DFT results

[r2SCAN+U] hexagonal ordered Rb0.5Na0.5MoO2 [P63/mmc, No. 194]: calculated energy gap = 3.04 eV